Simulation summary

According to SevenNet-l3i5 (machine-learned potential), ZrTiCl4F2 (I4/mmm, no. 139) has a ΔEf of -2.18 eV/atom.

At the PET-OMat-S (machine-learned potential) level, MgCoB (P4/nmm) shows a ΔEf of -0.20 eV/atom.

At the WC level, MgPbP2O8 (C2/m, no. 12) (remark: doubtful: it includes the strain energy of another functional's geometry) shows a ΔEf of -1.96 eV/atom.

At the MS0 level, SiC2N4 (Pn-3m, no. 224) shows a ΔEf of -0.15 eV/atom.

According to HSE06, magnesium gallium sulfide (MgGa2S4) (Cmcm, no. 63) (remark: doubtful: it includes the strain energy of another functional's geometry) has a ΔEf of -0.81 eV/atom.

At the PBEsol level, Ba4Au2AsP (P2/m, no. 10) shows a ΔEf of -0.84 eV/atom.

According to RPA@r²SCAN, LiAg3 intermetallic (Pm-3m, no. 221) has a ΔEf of -0.10 eV/atom.

At the r2SCAN level, TiCuAg (P63/mmc) shows a ΔEf of 0.03 eV/atom.

At the LDA level, vacancy-ordered double perovskite Cs2HfI6 shows a ΔEf of -1.81 eV/atom.

At the MACE-MPA-0 (machine-learned potential) level, B2Al2N3As (Cmm2, no. 35) shows a ΔEf of -0.35 eV/atom.

According to rMS-RPBEl, CdAt2 (R-3m, no. 166) (remark: doubtful: it includes the strain energy of another functional's geometry) has a ΔEf of -0.70 eV/atom.

According to r2SCAN, MgCu2SnTe4 (I-42m) has a ΔEf of -0.39 eV/atom.